Simulation summary

[r2SCAN] Fe3 Ge2 V2 in R3m, #160, (10-11) slab, outermost layer half a layer of Ge, subsurface V: vacuum work function = 4.10 eV
[r2SCAN+U+rVV10] Ca2 I6 Mn1 in R-3, #148: formation energy per atom = -1.50 eV/atom
[r2SCAN] NiCr2Se4 in C2/m, (40-1) surface, ending in half a plane of Ni over Se: calculated band gap at the surface = 0.00 eV
[DD-RSH-CAM] ceria (CeO2), fluorine dopant on an oxygen site (remark: further charges may be stable): donor level (+/0) above E_v = 3.34 eV, donor level (+/0) below E_c = 1.60 eV
[r2SCAN+rVV10] As1 S3 Te1 in P21/c, #14, (011) slab, outermost layer S, subsurface Te: surface energy per unit area = 0.31 J m-2
[r2SCAN] CaMgGe2O6 in C2/c, (010) surface, ending in MgO2 over CaO2, from the bulk band edges: valence band maximum below the vacuum level = 6.67 eV
[r2SCAN with HSE06 band edges] Y4Ti3GeO14 in R-3m, Ti vacancy: number of singly occupied orbitals in the +4 charge state = 0.00, number of singly occupied orbitals in the +3 charge state = 1, number of singly occupied orbitals in the +2 charge state = 0.00, number of singly occupied orbitals in the +1 charge state = 1, number of singly occupied orbitals in the 0 charge state = 0.00, number of singly occupied orbitals in the -4 charge state = 0.00
[HSE06] F12 Os2 Ra1 in P-1, #2: calculated monolayer band gap = 3.77 eV